First-principles data

We ran DFT (PBE) on a neutral O interstitial in Te [Pm-3m] (32-atom cell, from the pure elements) and found that its defect formation enthalpy ΔH_f is 0.14 eV.
We ran DFT (PBEsol) on a neutral Si vacancy defect (next to 1 Ge and 3 Si) in GeSi3 [Pmn21, orthorhombic] (supercell of 32 atoms, under silicon-rich conditions) and found that its defect formation enthalpy ΔH_f is 3.45 eV.
We ran DFT (r2SCAN) on a neutral O interstitial in CoZnO2 [P-4m2] (32-atom cell, from the pure elements) (remark: doubtful: it includes the strain energy of another functional's geometry) and found that its defect formation enthalpy ΔH_f is 0.44 eV.
We ran DFT (PBE) on a neutral Li vacancy defect in Be2Li intermetallic [Fd-3m, cubic] (supercell of 48 atoms, under beryllium-rich conditions) and found that its defect formation enthalpy ΔH_f is 2.24 eV.
We ran PET-MAD-S 1.6 (machine-learned potential) on a neutral Sn vacancy defect (site 3 of 3) in Sn3Ge6Si [Cm, monoclinic] (relative to the pure elements, supercell of 30 atoms) and found that its defect formation enthalpy ΔH_f is 2.43 eV.
When a neutral Al vacancy in ScAg2Al [Fm-3m] (32-atom cell, from the pure elements) is calculated with DFT (PBE) (remark: doubtful: it includes the strain energy of another functional's geometry), the defect formation enthalpy ΔH_f is 2.03 eV.
We ran DFT (PBEsol) on a neutral S interstitial in lithium sulfide Li2S [I4/mmm, tetragonal] (biaxially strained by -1% in the (001) plane, supercell of 48 atoms, sulfur-rich) and found that its defect formation enthalpy ΔH_f is 1.65 eV.
We ran MACE-MPA-0 (machine-learned potential) on a neutral O interstitial in scandium lead tantalum oxide ScPb2TaO6 [Amm2, orthorhombic] (relative to the pure elements, supercell of 30 atoms) and found that its defect formation enthalpy ΔH_f is 0.70 eV.
We ran DFT (r2SCAN) on a neutral Mg vacancy defect in MgAl2O4 spinel (relative to the pure elements, supercell of 28 atoms) and found that its defect formation enthalpy ΔH_f is 9.28 eV.
We ran DFT (PBEsol) on a neutral Si vacancy defect (site 5 of 7) in Si7Ge [Cm, monoclinic] (supercell of 32 atoms, under germanium-rich conditions) (remark: doubtful: the cell, or its vacuum, may be too small for this result) and found that its defect formation enthalpy ΔH_f is 2.86 eV.
When a neutral Mg antisite on the Zn site in MgZnSi2N4 [P21, monoclinic] (relative to the pure elements, supercell of 32 atoms) is calculated with DFT (PBEsol), the defect formation enthalpy ΔH_f is -1.54 eV.
We ran DFT (LDA) on a neutral O interstitial in SiC [P3m1, trigonal] (relative to the pure elements, supercell of 40 atoms) (remark: doubtful: it includes the strain energy of another functional's geometry) and found that its defect formation enthalpy ΔH_f is 0.50 eV.
When a neutral In vacancy defect (next to 4 P) in In2Al2P3As [R3m, rhombohedral] (relative to the pure elements, supercell of 32 atoms) is calculated with vdW-DF-cx (remark: doubtful: it includes the strain energy of another functional's geometry), the defect formation enthalpy ΔH_f is 3.75 eV.
When a neutral N vacancy defect (site 2 of 2) in BN [P-6m2, hexagonal] (supercell of 36 atoms, under boron-rich conditions) is calculated with SevenNet-l3i5 (machine-learned potential) (remark: doubtful: it includes the strain energy of another functional's geometry), the defect formation enthalpy ΔH_f is 4.09 eV.
When a neutral In vacancy defect (11-fold site) in In2Bi intermetallic [P-6m2, hexagonal] (supercell of 27 atoms, under bismuth-rich conditions) is calculated with DFT (PBE) (remark: doubtful: it includes the strain energy of another functional's geometry), the defect formation enthalpy ΔH_f is 0.12 eV.
When a neutral N vacancy defect (site 1 of 2) in Hf4CN3 [R-3m, rhombohedral] (relative to the pure elements, supercell of 32 atoms) is calculated with PET-OMat-S (machine-learned potential), the defect formation enthalpy ΔH_f is 3.42 eV.